- CaMg$_{4}$In$_{5}$ (P4/mmm, tetragonal): r2SCAN imaginary dielectric function ε$_{2}$ (interband only) at 0.5 eV 102, imaginary dielectric function ε$_{2}$ (interband only) at 0.75 eV 74, imaginary dielectric function ε$_{2}$ (interband only) at 1 eV 41, imaginary dielectric function ε$_{2}$ (interband only) at 1.25 eV 23, imaginary dielectric function ε$_{2}$ (interband only) at 1.5 eV 14, imaginary dielectric function ε$_{2}$ (interband only) at 2 eV 16